Computed values

Au$_3$Cu$_5$Sb$_8$ (P-3m1), +2% equibiaxial strain in (0001) | r2SCAN | cell volume per atom: 21 Å^3/atom